Q: What does DFT (r2SCAN) give for a Ga atom (bonded to 4 O; 2.84 Å from the defect) at interstitial H (charge -1; as H on metal; nearest metals Zn at 1.7 Å, Zn at 1.7 Å, Ga at 2.8 Å, Zn at 3.4 Å and Ga at 3.5 Å) in amorphous form of InGaZnO4 (remark: not checked against measurements; a learned potential made the glass; usually not the lowest form at this charge; includes a lasting rearrangement of the glass; without the cell's charged background, about 0.2 eV higher per unit of positive charge; with the core hole its sign may differ)?
A: The initial-state Ga 1s core-level binding energy shift relative to the Ga average in the defect-free film is -0.07 eV and the ΔEB(Ga 1s, initial state) with respect to the same site in the defect-free cell is 0.13 eV.